DFT results

ωB97X-D3(BJ) gives gaseous AsH(iPr)⁺ (singlet, rearranged, cation of: hydrido(isopropyl)arsenic) a zero-point energy of 2.754 eV. ωB97X-D3(BJ) gives gaseous ZrCpMe2 (name: (cyclopentadienyl)dimethylzirconium) a zero-point energy of 4.120 eV. ωB97X-D3(BJ) gives gaseous BMeF⁻ (singlet, anion of: fluoro(methyl)boron) a zero-point energy of 1.057 eV, a lowest vibrational frequency in the harmonic approximation of 81 cm^-1 and a maximum harmonic vibrational wavenumber of 3120 cm^-1. ωB97X-D3(BJ) gives gaseous Ta(NH2)4⁻ (singlet, anion of: tetraamidotantalum) (remark: the ion is at best metastable) a zero-point energy of 2.638 eV. ωB97X-D3(BJ) predicts that gaseous AuMe(PF3)⁻ (doublet, anion of: methyl(trifluorophosphine)gold) has a zero-point energy of 1.180 eV. ωB97X-D3(BJ) predicts that gaseous PCl2(NHtBu) (name: (tert-butylamino)dichlorophosphine) has a zero-point energy of 3.912 eV. ωB97X-D3(BJ) predicts that gaseous ZrMe3 (name: trimethylzirconium) has a zero-point energy of 2.739 eV. ωB97X-D3(BJ) gives gaseous TeCl⁻ (singlet, anion of: tellurium monochloride) a zero-point energy of 0.020 eV and a harmonic vibrational wavenumber of 326 cm^-1. ωB97X-D3(BJ) predicts that gaseous SiFI3⁻ (doublet, anion of: fluorotriiodosilane) has a zero-point energy of 0.136 eV, a lowest vibrational frequency in the harmonic approximation of 26 cm^-1 and a maximum harmonic vibrational wavenumber of 820 cm^-1. ωB97X-D3(BJ) predicts that gaseous Rh(chd) (name: (1,3-cyclohexadiene)rhodium) has a zero-point energy of 3.382 eV. ωB97X-D3(BJ) gives gaseous BCl2(NCO)⁺ (doublet, cation of: dichloro(isocyanato)borane) a zero-point energy of 0.545 eV and a maximum harmonic vibrational wavenumber of 2456 cm^-1. ωB97X-D3(BJ) gives gaseous [(TaF5)2]⁺ (doublet, cation of: tantalum pentafluoride dimer) a zero-point energy of 0.649 eV.